Calculated properties

We ran r²SCAN with the gap of HSE06, with independent particles on MgAgAs-type ScAuSn and found that its imaginary part of the film's refractive index at 365 nm is 2.61 and its n (film, λ = 365 nm) is 3.00. We ran r²SCAN, with independent particles on Ti2W3Re2Os (R-3m) and found that its imaginary part of the film's refractive index at 365 nm is 3.23 and its n (film, λ = 365 nm) is 3.86. When TlPb2LaSnSe5 (R3m) is calculated with r²SCAN with the gap of HSE06, with independent particles, the imaginary part of the film's refractive index at 365 nm is 2.81 and the n (film, λ = 365 nm) is 3.90. We ran r²SCAN with the gap of HSE06, with independent particles on Cu2MgO4 (Pbcm) and found that its imaginary part of the film's refractive index at 365 nm is 2.01 and its n (film, λ = 365 nm) is 3.54. We ran r²SCAN with the gap of HSE06, with independent particles on DySb3Se4S2 (P2_1/m) and found that its imaginary part of the film's refractive index at 365 nm is 2.56 and its n (film, λ = 365 nm) is 3.77. We ran r²SCAN+rVV10, with independent particles on LiIn2GeSb (R3m) and found that its imaginary part of the film's refractive index at 365 nm is 3.04 and its n (film, λ = 365 nm) is 3.86. When Sc3HfTc2Al2 (Pn-3m) is calculated with r²SCAN, with independent particles, the imaginary part of the film's refractive index at 365 nm is 3.13 and the n (film, λ = 365 nm) is 3.30. We ran r²SCAN, with independent particles on Sc4Rh7As6 (Im-3m) and found that its imaginary part of the film's refractive index at 365 nm is 2.68 and its n (film, λ = 365 nm) is 2.96.